DFT results

Cl at a vacancy trap site in Au (Fm-3m) (vacancies in equilibrium, under 1 bar of Cl2, if no compound forms) was studied in r²SCAN (remark: not checked against measurements), where its log10 of the chlorine solubility (atoms per host atom) at 100 °C equals -17.2, its log10 of the chlorine solubility (atoms per host atom) at 400 °C equals -11.2 and its log10 of the chlorine solubility (atoms per host atom) at 800 °C equals -8.4.